DFT results

| Formula | System | Theory | Remark | Optical permittivity normal to (0001) |
|---|---|---|---|---|
| bulk wurtzite Al0.75Sc0.25N | ordered alloy with zigzag chains of the rarer cation, stress-free | PBEsol on r²SCAN+rVV10 geometries | not checked against measurements | 5.38 |
| bulk crystalline Al0.67Sc0.33N with a wurtzite lattice | ordered alloy with zigzag chains of the rarer cation, at -1% biaxial strain in its (0001) plane | PBEsol on r²SCAN+rVV10 geometries | not checked against measurements | 5.65 |